According to r²SCAN, a Zn atom (bonded to 4 O; 3.72 Å from the defect) at interstitial H (charge -1; as a hydroxyl; nearest metals Zn at 2.4 Å, In at 2.8 Å, In at 2.9 Å, In at 3.0 Å and In at 3.1 Å) in indium zinc oxide (amorphous, 2 In per 1 Zn) (remark: not checked against measurements; a learned potential made the glass; metals trap two of the electrons, and in HSE06 such forms are almost never as stable as charge +1; without the cell's charged background, about 0.2 eV higher per unit of positive charge; with the core hole its sign may differ) has an initial-state chemical shift of the Zn 1s binding energy from its mean in the defect-free film of -0.28 eV and a ΔE$_B$(Zn 1s, initial state) with respect to the same site in the defect-free cell of 0.18 eV. At the r²SCAN level, a Zn atom (bonded to 4 O; 3.82 Å from the defect) at interstitial H (charge -1; as H on metal; nearest metals Zn at 1.6 Å, Zn at 1.6 Å, Zn at 2.8 Å, Zn at 2.9 Å and Zn at 3.2 Å) in gallium zinc oxide (amorphous, 1 Ga per 5 Zn) (remark: not checked against measurements; a learned potential made the glass; usually not the lowest form at this charge; includes a lasting rearrangement of the glass; without the cell's charged background, about 0.2 eV higher per unit of positive charge; with the core hole its sign may differ) shows an initial-state chemical shift of the Zn 1s binding energy from its mean in the defect-free film of 0.07 eV and a ΔE$_B$(Zn 1s, initial state) with respect to the same site in the defect-free cell of 0.09 eV. According to r²SCAN, a Zn atom (bonded to 4 O; 3.94 Å from the defect) at an O vacancy (charge 0; the missing O was bonded to 1 In, 1 Ga and 2 Zn; nearest metals Zn at 1.6 Å, Zn at 1.6 Å, In at 2.0 Å, Ga at 2.3 Å and Zn at 3.3 Å) in amorphous In-Ga-Zn oxide (In:Ga:Zn = 2:1:3) (remark: not checked against measurements; a learned potential made the glass; with the core hole its sign may differ) has an initial-state chemical shift of the Zn 1s binding energy from its mean in the defect-free film of -0.13 eV and a ΔE$_B$(Zn 1s, initial state) with respect to the same site in the defect-free cell of 0.10 eV. According to r²SCAN, a Zn atom (bonded to 4 O; 3.33 Å from the defect) at an O vacancy with one H 4.1 Å away (charge -1; as H on metal; the missing O was bonded to 2 In and 2 Zn; the metals nearest to the vacant site are Zn at 1.6 Å, In at 1.8 Å, In at 2.5 Å, In at 3.1 Å and Zn at 3.3 Å) in amorphous In-Zn oxide (In:Zn = 1:1) (remark: not checked against measurements; a learned potential made the glass; metals trap two of the electrons, and in HSE06 such forms are almost never as stable as charge +1; without the cell's charged background, about 0.2 eV higher per unit of positive charge; with the core hole its sign may differ) has an initial-state chemical shift of the Zn 1s binding energy from its mean in the defect-free film of 0.26 eV and a ΔE$_B$(Zn 1s, initial state) with respect to the same site in the defect-free cell of -0.03 eV. According to r²SCAN, a Zn atom (bonded to 3 O; 3.72 Å from the defect) at an O vacancy (charge 0; the missing O was bonded to 4 Zn; nearest metals Zn at 1.6 Å, Zn at 1.7 Å, Zn at 1.8 Å, Zn at 2.0 Å and Zn at 3.4 Å) in indium zinc oxide (amorphous, 1 In per 5 Zn) (remark: not checked against measurements; a learned potential made the glass; with the core hole its sign may differ) has an initial-state chemical shift of the Zn 1s binding energy from its mean in the defect-free film of 1.08 eV and a ΔE$_B$(Zn 1s, initial state) with respect to the same site in the defect-free cell of 0.01 eV. According to r²SCAN, a Zn atom (bonded to 4 O; 2.91 Å from the defect) at interstitial H (charge -1; as a hydroxyl; nearest metals Zn at 2.3 Å, Zn at 2.5 Å, Zn at 2.7 Å, In at 2.7 Å and In at 2.7 Å) in indium zinc oxide (amorphous, 1 In per 3 Zn) (remark: not checked against measurements; a learned potential made the glass; it may ionize in a larger cell; metals trap two of the electrons, and in HSE06 such forms are almost never as stable as charge +1; without the cell's charged background, about 0.2 eV higher per unit of positive charge; with the core hole its sign may differ) has an initial-state chemical shift of the Zn 1s binding energy from its mean in the defect-free film of 0.11 eV and a ΔE$_B$(Zn 1s, initial state) with respect to the same site in the defect-free cell of -0.30 eV.